Calculated properties

* rhombohedral NTP (R-3c): r2SCAN electron mass (in the ab plane) 16 m_e, electron mass (along c) 15 m_e